Computed values

According to the study of adsorption in HSE06 (starting from r²SCAN's structures), the (100) surface plane of orthorhombic Nd2Bi2Ti3O12 (#41) has a ΔE_H* (HSE06) of 0.07 eV.
At the r2SCAN level, orthorhombic Tl2SrO4 (#62) shows a G of 45 GPa and a Young's modulus E of 119 GPa.